DFT (PBEsol) gives a neutral Al-on-Ga antisite defect (site 3 of 4) in indium gallium aluminum antimonide In3Ga4AlSb8 [No. 8] (48-atom cell, from the pure elements) a defect formation energy of -0.01 eV.
HSE06 hybrid DFT gives a neutral Rh-on-Ni antisite defect in La-Rh-Ni-Ga compound LaRhNiGa2 [No. 129] (30-atom cell, from the pure elements) (remark: doubtful: it includes the strain energy of another functional's geometry) a defect formation energy of -0.91 eV.
DFT (PBEsol) gives a neutral vacancy on the Y sublattice in a sheet of YSiTe3 (40-atom cell, from the pure elements) (remark: doubtful) a defect formation energy of 6.30 eV.
PET-OMAD-S (machine-learned potential) predicts that a neutral Sb-on-As antisite in Ga4AsSb3 [P-4m2] (32-atom cell, from the pure elements) has a defect formation energy of 0.26 eV.
r2SCAN meta-GGA gives a neutral native N interstitial in tungsten aluminum nitride WAlN2 [No. 156] (32-atom cell, from the pure elements) a defect formation energy of 1.25 eV.
HSE06+D3(BJ) predicts that a neutral Sb vacancy (site 2 of 3) in InSb3S2Te4 [P1] (30-atom cell, from the pure elements) (remark: doubtful: it includes the strain energy of another functional's geometry) has a defect formation energy of 2.08 eV.
r2SCAN+D3(BJ) predicts that a neutral Sn interstitial in Hf4SnSe10 [C2/m] (30-atom cell, from the pure elements) has a defect formation energy of 0.44 eV.
GAM gives a neutral native C interstitial in Ti5NbCN5 [No. 156] (48-atom cell, from the pure elements) (remark: doubtful: it includes the strain energy of another functional's geometry) a defect formation energy of 7.34 eV.
r2SCAN meta-GGA gives a neutral Ag vacancy (site 1 of 2) in Ag4GeSb3Te8 [R-3m] (32-atom cell, from the pure elements) a defect formation energy of 0.14 eV.
r2SCAN+rVV10 gives a neutral vacancy on the vanadium sublattice in Nb-V-Fe compound NbVFe2 [No. 123] (32-atom cell, from the pure elements) (remark: doubtful: it includes the strain energy of another functional's geometry) a defect formation energy of 3.13 eV.
r2SCAN meta-GGA predicts that a neutral vacancy on the Ir sublattice (site 2 of 4) in Y-Zr-Ir compound Y3ZrIr8 [No. 8] (36-atom cell, from the pure elements) has a defect formation energy of 2.36 eV.
DFT (PBEsol) gives a neutral native Au interstitial in Pd-Au-In compound Pd11Au4In9 [No. 65] (48-atom cell, from the pure elements) a defect formation energy of 1.87 eV.
r2SCAN+SOC gives a neutral C interstitial defect in niobium gallium antimonide Nb5Ga2Sb [No. 140] (32-atom cell, from the pure elements) (remark: doubtful: it includes the strain energy of another functional's geometry) a defect formation energy of 0.32 eV.
DFT (PBEsol) gives a neutral vacancy on the O sublattice (2-fold site) in mercury zinc oxide Hg2ZnO3 [No. 36] (36-atom cell, from the pure elements) a defect formation energy of 1.66 eV.
MACE-MPA-0 (machine-learned potential) gives a neutral native As interstitial in In6PAs2Sb3 [No. 8] (24-atom cell, from the pure elements) a defect formation energy of 1.57 eV.
optB88-vdW predicts that a neutral Nb vacancy (site 3 of 3) in Nb3MoS7Se [R3m] (36-atom cell, from the pure elements) (remark: doubtful: it includes the strain energy of another functional's geometry) has a defect formation energy of 5.80 eV.